DFT results

- defect chalcopyrite MnGa<sub>2</sub>S<sub>4</sub>, +3% equibiaxial strain in (001), other strain components zero: SevenNet-0 (machine-learned potential) strain energy 9.657 meV atom⁻¹, average of the two in-plane principal stresses (tension taken as positive) 2.167 GPa
- Li<sub>3</sub>Cl<sub>2</sub>At (Imm2), -2.4% isotropic strain within the (001) plane: rev-vdW-DF2 mean atomic volume 25 Å^3/atom
- LaZn4Ag2 (I4/mmm): r2SCAN meta-GGA formation energy from the elements -0.2 eV atom⁻¹
- LuZnAsO (P4/nmm): DFT (PBEsol) (remark: doubtful) average ε<sub>∞</sub> 10.82, mean κ<sub>lat</sub> (T = 300 K) 4.483 W m-1 K-1, κ<sub>L</sub> (⊥ c, 300 K) 5.622 W m-1 K-1, isotropic average of the lattice thermal conductivity tensor at room temperature in the absence of isotopic disorder 4.500 W m-1 K-1, n<sub>∞</sub> (orientational average) 3.289
- Sr2LaRuO6 (P-1): B3PW91 (remark: not the ground state) largest on-site spin moment 2.176 μ_B
- LaSnSbO6 (P312): DFT (PBEsol) (remark: without LO-TO splitting) highest-frequency Γ mode without LO–TO splitting 647 cm-1
- Pt<sub>2</sub>Al<sub>3</sub> (R-3m): DFT (PBEsol) ρ<sub>calc</sub> 10.40 g/cm3, mean NN distance 2.606 Å, a-axis length 2.910 Å, unit-cell edge length c 30.79 Å, mean distance d<sub>avg</sub> of the 12 nearest atoms from the Al site 2.795 Å; vs lab value: Pt2Al3 (phase not stated): density 9.862 g/cm³ (phase stable below 1794 K, X-ray)
- BaMgOS (P63mc): PBEsol+U+D4 (remark: without LO-TO splitting) highest-frequency Γ mode without LO–TO splitting 639 cm-1